Sr2MnNbO6 (space group C2/c)
functional: r2SCAN+U
density: 5.55 g cm⁻³